We ran r2SCAN+rVV10 on NbO₂(ClO₂) (C2, no. 5) and found that its volume is 14.7 Å³ per atom.

We ran r2SCAN+rVV10 on the strontium magnesium bismuth antimonide SrMgBiSb (P4/nmm, no. 129) and found that its volume is 30.8 Å³ per atom.